First-principles data

Crystal, System, Theory, Remark, Result
amorphous In-Zn oxide (In:Zn = 1:1), "In atom (bonded to 5 O; 2.95 Å from the defect) at interstitial H (charge +1; as a hydroxyl; nearest metals Zn at 2.3 Å, Zn at 2.3 Å, Zn at 2.6 Å, Zn at 2.9 Å and In at 3.0 Å)", LAK on r²SCAN geometries, "such values missed their lab check, which had only other elements; a learned potential made the glass; the sign means little, as η is near 1", ¹¹⁵In NMR quadrupolar coupling parameter C_Q 179 MHz
"amorphous multicomponent oxide with In, Ga and Zn cations in a mole ratio of 10:1:1", "In atom (bonded to 5 O; 2.86 Å from the defect) at interstitial H (charge -1; as a hydroxyl; nearest metals Ga at 2.5 Å, In at 2.7 Å, In at 2.9 Å, In at 2.9 Å and In at 2.9 Å)", HSE06 on r²SCAN geometries, "such values missed their lab check, which had only other elements; a learned potential made the glass; metals trap two of the electrons, and in HSE06 such forms are almost never as stable as charge +1", ¹¹⁵In NMR quadrupolar coupling parameter C_Q 195 MHz
amorphous In-Ga-O with In:Ga = 3:1, "In atom (bonded to 5 O; 2.90 Å from the defect) at interstitial H (charge +1; as a hydroxyl; nearest metals In at 2.4 Å, In at 2.4 Å, In at 2.8 Å, In at 2.9 Å and In at 2.9 Å)", HSE06 on r²SCAN geometries, "such values missed their lab check, which had only other elements; a learned potential made the glass", ¹¹⁵In NMR quadrupolar coupling parameter C_Q -104 MHz
amorphous In-Ga-Zn oxide (In:Ga:Zn = 3:1:1), "In atom (bonded to 6 O at 2.06 to 2.46 Å), defect-free, quenched sample 6", LAK on r²SCAN geometries, "such values missed their lab check, which had only other elements; a learned potential made the glass", ¹¹⁵In NMR quadrupolar coupling parameter C_Q -250 MHz
amorphous In-Ga-Zn oxide (In:Ga:Zn = 4:1:1), "In atom (bonded to 5 O at 2.08 to 2.37 Å), defect-free, quenched sample 6", LAK on r²SCAN geometries, "such values missed their lab check, which had only other elements; a learned potential made the glass", ¹¹⁵In NMR quadrupolar coupling parameter C_Q -272 MHz
amorphous In-Zn-O with In:Zn = 1:3, "In atom (neighbours O at 2.14, 2.16, 2.19, 2.26, 2.32 and 2.37 Å; nearest metal Zn at 3.03 Å; 2.49 Å from the defect) at interstitial H (charge +1; as a hydroxyl; nearest metals Zn at 2.3 Å, In at 2.5 Å, In at 2.5 Å, In at 2.7 Å and In at 2.8 Å)", LAK on r²SCAN geometries, "such values missed their lab check, which had only other elements; a learned potential made the glass", ¹¹⁵In NMR quadrupolar coupling parameter C_Q 35 MHz; electric-field-gradient (EFG) asymmetry η 0.32
amorphous In-Zn-O with In:Zn = 1:5, "In atom (bonded to 5 O; 2.94 Å from the defect) at interstitial H (charge -1; as a hydroxyl; nearest metals Zn at 2.4 Å, Zn at 2.5 Å, Zn at 2.7 Å, Zn at 2.8 Å and Zn at 2.8 Å)", LAK on r²SCAN geometries, "such values missed their lab check, which had only other elements; a learned potential made the glass; it may ionize in a larger cell; metals trap two of the electrons, and in HSE06 such forms are almost never as stable as charge +1; the sign means little, as η is near 1", ¹¹⁵In NMR quadrupolar coupling parameter C_Q -233 MHz
amorphous In-Zn-O with In:Zn = 1:2, "In atom (bonded to 5 O at 2.02 to 2.27 Å), pristine, quenched model 7", r²SCAN with semicore states, "such values missed their lab check, which had only other elements; a learned potential made the glass", ¹¹⁵In NMR quadrupolar coupling parameter C_Q -112 MHz
"amorphous multicomponent oxide with In, Ga and Zn cations in a mole ratio of 2:1:3", "In atom (bonded to 6 O at 2.12 to 2.59 Å), pristine, quenched model 5", LAK on r²SCAN geometries, "such values missed their lab check, which had only other elements; a learned potential made the glass; the sign means little, as η is near 1", ¹¹⁵In NMR quadrupolar coupling parameter C_Q -181 MHz
amorphous In-Zn-O with In:Zn = 2:1, "In atom (bonded to 5 O; 3.85 Å from the defect) at an O vacancy with one H 3.3 Å away (charge -1; as H on metal; the missing O was bonded to 3 In and 1 Zn; the metals nearest to the vacant site are In at 1.8 Å, In at 1.9 Å, In at 2.0 Å, In at 3.4 Å and In at 3.5 Å)", HSE06 on r²SCAN geometries, "such values missed their lab check, which had only other elements; a learned potential made the glass; metals trap two of the electrons, and in HSE06 such forms are almost never as stable as charge +1", ¹¹⁵In NMR quadrupolar coupling parameter C_Q 190 MHz
"amorphous multicomponent oxide with In, Ga and Zn cations in a mole ratio of 3:2:1", "In atom (bonded to 6 O at 2.12 to 2.31 Å), pristine, quenched model 5", r²SCAN with semicore states, "such values missed their lab check, which had only other elements; a learned potential made the glass", ¹¹⁵In NMR quadrupolar coupling parameter C_Q -166 MHz
amorphous In-Ga-O with In:Ga = 2:1, "In atom (bonded to 6 O at 2.08 to 2.41 Å), pristine, quenched model 7", r²SCAN with semicore states, "such values missed their lab check, which had only other elements; a learned potential made the glass", ¹¹⁵In NMR quadrupolar coupling parameter C_Q -244 MHz
amorphous In-Ga oxide (In:Ga = 1:2), "In atom (neighbours O at 2.09, 2.10, 2.13, 2.30 and 2.38 Å; H at 1.81 Å; nearest metal Ga at 3.00 Å; 1.81 Å from the defect) at interstitial H (charge -1; as H on metal; nearest metals In at 1.8 Å, Ga at 1.9 Å, Ga at 2.6 Å, In at 2.7 Å and Ga at 3.2 Å)", r2SCAN meta-GGA, "such values missed their lab check, which had only other elements; a learned potential made the glass; usually not the lowest form at this charge", ¹¹⁵In NMR quadrupolar coupling parameter C_Q -283 MHz; electric-field-gradient (EFG) asymmetry η 0.35
amorphous In-Ga oxide (In:Ga = 1:1), "In atom (bonded to 5 O and 1 H; to 6 O without the defect; 2.24 Å from the defect) at an O vacancy holding one H (charge -1; as H on metal; the missing O was bonded to 2 In and 1 Ga; nearest metals Ga at 1.9 Å, In at 2.3 Å, In at 2.5 Å, In at 3.6 Å and Ga at 3.7 Å)", LAK on r²SCAN geometries, "such values missed their lab check, which had only other elements; a learned potential made the glass; it may ionize in a larger cell; metals trap two of the electrons, and in HSE06 such forms are almost never as stable as charge +1", ¹¹⁵In NMR quadrupolar coupling parameter C_Q -352 MHz
"amorphous multicomponent oxide with In, Ga and Zn cations in a mole ratio of 1:4:1", "In atom (bonded to 5 O and 1 H; to 6 O without the defect; 2.17 Å from the defect) at an O vacancy holding two H (charge 0; as two H on metals; the missing O was bonded to 1 In, 1 Ga and 2 Zn; nearest metals Zn at 1.9 Å, Zn at 2.0 Å, In at 2.2 Å, Ga at 2.3 Å and Ga at 3.6 Å)", LAK on r²SCAN geometries, "such values missed their lab check, which had only other elements; a learned potential made the glass; includes a lasting rearrangement of the glass", ¹¹⁵In NMR quadrupolar coupling parameter C_Q 334 MHz
amorphous In2O3 (a-In2O3), "In atom (bonded to 5 O; to 6 O without the defect; 2.88 Å from the defect) at interstitial H (charge -1; as H on metal; nearest metals In at 1.9 Å, In at 2.1 Å, In at 2.9 Å, In at 3.3 Å and In at 3.4 Å)", LAK on r²SCAN geometries, "such values missed their lab check, which had only other elements; a learned potential made the glass; usually not the lowest form at this charge", ¹¹⁵In NMR quadrupolar coupling parameter C_Q -180 MHz
amorphous In-Zn-O with In:Zn = 5:1, "In atom (bonded to 6 O; 3.92 Å from the defect) at an O vacancy (charge 0; the missing O was bonded to 3 In; nearest metals In at 1.7 Å, In at 1.8 Å, In at 2.1 Å, In at 3.5 Å and In at 3.8 Å)", HSE06 on r²SCAN geometries, "such values missed their lab check, which had only other elements; a learned potential made the glass; it may ionize in a larger cell", ¹¹⁵In NMR quadrupolar coupling parameter C_Q 195 MHz
"amorphous multicomponent oxide with In, Ga and Zn cations in a mole ratio of 2:1:1", "In atom (bonded to 5 O; 3.54 Å from the defect) at an O vacancy with one H 2.6 Å away (charge -1; as H on metal; the missing O was bonded to 2 In and 2 Zn; the metals nearest to the vacant site are Zn at 1.6 Å, In at 1.9 Å, In at 2.1 Å, Zn at 2.5 Å and Zn at 3.5 Å)", r2SCAN meta-GGA, "such values missed their lab check, which had only other elements; a learned potential made the glass; metals trap two of the electrons, and in HSE06 such forms are almost never as stable as charge +1", ¹¹⁵In NMR quadrupolar coupling parameter C_Q -175 MHz; electric-field-gradient (EFG) asymmetry η 0.70
low-density a-InGaZnO4 (ρ = 5.24 g/cm³), "In atom (bonded to 6 O; 3.45 Å from the defect) at an O vacancy with one H 2.5 Å away (charge -1; as H on metal; the missing O was bonded to 2 In and 2 Zn; the metals nearest to the vacant site are In at 1.7 Å, Zn at 1.8 Å, In at 2.1 Å, Zn at 2.3 Å and Ga at 3.4 Å)", HSE06 on r²SCAN geometries, "such values missed their lab check, which had only other elements; a learned potential made the glass; it may ionize in a larger cell; metals trap two of the electrons, and in HSE06 such forms are almost never as stable as charge +1; the sign means little, as η is near 1", ¹¹⁵In NMR quadrupolar coupling parameter C_Q 106 MHz
amorphous In-Ga-Zn oxide (In:Ga:Zn = 2:3:1), "In atom (bonded to 5 O; 3.46 Å from the defect) at an O vacancy holding one H (charge +1; as H on metal; the missing O was bonded to 1 In and 2 Ga; nearest metals Ga at 1.6 Å, In at 2.5 Å, Ga at 2.8 Å, Ga at 2.8 Å and In at 3.2 Å)", HSE06 on r²SCAN geometries, "such values missed their lab check, which had only other elements; a learned potential made the glass; includes a lasting rearrangement of the glass", ¹¹⁵In NMR quadrupolar coupling parameter C_Q -257 MHz